At the r2SCAN meta-GGA level, Te substituting for P in BaAlP2O8 [P-3m1] (16.7% Te) shows a density of states N(E) averaged over approximately E<sub>F</sub> ± 0.4 eV of 0.492 states/eV per atom.
According to HSE06 hybrid DFT, rubidium palladium silver fluoride (Rb<sub>2</sub>PdAgF<sub>6</sub>) [#139] (remark: doubtful: a missing or small moment may come from starting with too little spin, or none) has a density of states N(E) averaged over approximately E<sub>F</sub> ± 0.4 eV of 0.214 states/eV per atom.